We ran hybrid DFT (HSE06) on a Cr_Ge center in α-germanium (at the measured lattice, charge 0, spin 1, about Td symmetry, nucleus: Ge with 4 Ge at 2.45 Å, 7.97 Å from the atom with the most spin, mean of 12 alike) (remark: may be spin-contaminated; the isotropic part lacks core polarization) and found that its ⁷³Ge isotropic HF parameter a is 1.13 MHz and its anisotropic ⁷³Ge hyperfine coupling constant b (A∥ = a + 2b) is 0.27 MHz. We ran DFT-PBEsol on the band of the symmetric Mo-O stretch of O bonded to C and two Mo (mixed with the Mo-C stretch of C bonded to Co, three Mo and O; one mode per cell) at the reacting site after the step CoCp(CO)2 → Co(C5H5)(CO)* + CO* on bare Mo(110) (1.1 nm² cell) (remark: such values missed their lab check in r2SCAN+rVV10; the product may have lower forms) and found that its harmonic vibrational wavenumber ν̃ is 354 cm-1. We ran HSE06 on r²SCAN+rVV10 geometries on rock salt AlN with In on 8.33% of the cation sites and Y on 8.33% of the cation sites (stress-free, one quasi-random Al40In4Y4N48 cell) (remark: the same calculation in r2SCAN+rVV10 missed its lab check) and found that its E − Ewz is 405.0 meV per formula unit. We ran harmonic transition-state theory on r²SCAN+rVV10//rev-vdW-DF2 on H2O* → OH* + H* on Ir(111) precovered with 7.8 CO/nm² (1.03 nm² cell) (remark: the same calculation in rev-vdW-DF2 missed its lab check on clean surfaces' barriers; the layer rearranges into a higher form than its reference, and a lower one may exist) and found that its log10 of the rate constant of the forward reaction in s⁻¹ at 200 °C is 3.8, its log10 of the rate constant of the forward reaction in s⁻¹ at 300 °C is 5.2, its log10 of the rate constant of the forward reaction in s⁻¹ at 400 °C is 6.3, its log10 of the site-normalized backward rate constant in s⁻¹ at unit coverages, 300 °C is 8.2 and its log10 of the reactive sticking coefficient at 300 °C, neglecting site blocking by the layer is -6.3.